DFT results

Y₂Pd₁₂Si₇ (P3̄, no. 147)
functional: r²SCAN
cell volume per atom: 16 Å^3/atom